DFT results

r2SCAN, from the optical spectrum run on hafnium zirconium nitride Hf2Zr3N4 (P-3m1) finished: intraband plasma energy ħω_p = 3.98 eV